Simulation summary

When rhombohedral LiNO3 in R3m is calculated with PBE, the density ρ is 1.816 g/cm^3, the mean distance to the closest neighbouring atom is 1.402 angstrom, the lattice parameter a is 5.117 angstrom, the unit-cell parameter c is 8.341 angstrom and the mean bond length between the Li site and its 9 nearest neighbours is 2.733 angstrom. When LiNO3 (R-3c) is measured, the density is 2310 kg/m³, or 2.31 g/cm³ (solid near melting temperature).

We ran MACE-MPA-0 (machine-learned potential) on monoclinic CuCo7Ta4 in C2/m (+1% biaxial strain parallel to (100)) and found that its total energy per atom referenced to zero strain is 2.789 meV atom⁻¹ and its average in-plane normal stress (+ tensile, − compressive) is 3.439 GPa.